{"compound": "LiBr₂F", "space_group": "P4/mmm, no. 123", "method": "PET-MAD-S 1.6 (machine-learned potential)", "remark": "doubtful: the cell is unstable against strain in DFT", "elastic modulus C11 [GPa]": 64.69, "elastic modulus C12 [GPa]": -3.33, "elastic modulus C13 [GPa]": 9.72, "elastic modulus C33 [GPa]": 86.89, "elastic modulus C44 [GPa]": -7.03}
{"compound": "titanium nitride", "method": "DFT-LDA", "N(E) within ~0.2 eV of EF [states/eV per atom]": 0.389, "average Fermi velocity [10⁵ m/s]": 7.542}
{"compound": "ordered PtNiGa₁.₅Al₁.₅", "space_group": "Pm, no. 6", "method": "GGA-PBE", "lattice constant a [Å]": 5.100, "b-axis lattice constant [Å]": 4.165, "lattice constant c [Å]": 7.223, "crystal density [g/cm3]": 8.632, "avg. NN distance rNN [Å]": 2.489, "conventional-cell β [deg]": 90.05}
{"compound": "ordered PtS₀.₅Se₁.₅", "space_group": "P2₁/m, no. 11", "system": "uniaxially strained by -1.5% along [001], zero transverse strain", "method": "PBE+D3(BJ)", "N(E) within ~0.4 eV of EF [states/eV per atom]": 0.222, "strain energy [meV per atom]": 2.749, "uniaxial stress σ (positive in tension) [GPa]": -3.020}
{"compound": "SnSi₅", "space_group": "I4̄m2, no. 119", "method": "GGA-PBEsol", "formation energy [eV/atom]": 0.1}
{"compound": "PbBi₂TiO₆", "space_group": "Pmm2, no. 25", "method": "SevenNet-0 (machine-learned potential)", "remark": "without LO-TO splitting", "highest optical phonon frequency at Γ [cm⁻¹]": 850}
{"compound": "Hg2SSe", "space_group": "R-3m", "method": "GGA-PBE", "B0 [GPa]": 60}
{"compound": "RuNiSi", "space_group": "F4̄3m, no. 216", "method": "DFT-LDA", "formation energy [eV/atom]": 0.0}
{"compound": "anatase-type tin dioxide", "space_group": "I4₁/amd, no. 141", "system": "-4.5% biaxial strain parallel to (100), zero out-of-plane strain", "method": "HSE06@PBE", "theoretical band gap Eg [eV]": 4.1, "expt.": "unstrained SnO2 (P42/mnm): band gap 3.5 eV (approximate)"}
{"compound": "Y₂HfSiO₇", "space_group": "Cm, no. 8", "system": "+0.5% uniaxial deformation along [001]", "method": "DFT-LDA", "theoretical band gap Eg [eV]": 4.6}
{"compound": "ordered AlP₀.₂₅As₀.₅Sb₀.₂₅", "space_group": "Pm, no. 6", "system": "+2.4% uniaxial deformation along [001]", "method": "DFT-LDA", "volume per atom [Å3/atom]": 23}
{"compound": "ordered Sn₀.₂₅Si₀.₇₅C", "space_group": "P3m1, no. 156", "method": "DFT-LDA", "theoretical lowest direct bandgap [eV]": 2.787}
{"compound": "L10 iron palladium", "method": "GGA-PBEsol", "lattice constant a [Å]": 2.670, "lattice constant c [Å]": 3.720, "crystal density [g/cm3]": 10.16, "avg. NN distance rNN [Å]": 2.650, "expt.": "a = 2.73, c = 3.73 Å (L1_0, small primitive tetragonal cell)"}
{"compound": "CeOTe", "space_group": "P3m1, no. 156", "system": "+1.6% biaxial strain parallel to (112̄0), zero out-of-plane strain", "method": "PET-OMat-S (machine-learned potential)", "strain energy [meV per atom]": 2.424, "average in-plane stress (tensile positive) [GPa]": 0.854}
{"compound": "Bi₂AuCuS₄", "space_group": "Pm, no. 6", "system": "+1.5% biaxial strain parallel to (001), zero out-of-plane strain", "method": "PBE+D3", "remark": "doubtful: the gap is so narrow that the bands may be crossed or inverted", "theoretical band gap Eg [eV]": 0.1}
{"compound": "ordered HgS₀.₂₅Se₀.₂₅Te₀.₅", "space_group": "P3m1, no. 156", "method": "MACE-MPA-0 (machine-learned potential)", "elastic modulus C44 [GPa]": 11.63, "ν (Hill average)": 0.340, "polycrystalline longitudinal elastic wave velocity vl [km/s]": 2.748, "polycrystalline transverse sound velocity [km/s]": 1.352, "θD from elastic constants [K]": 140.8}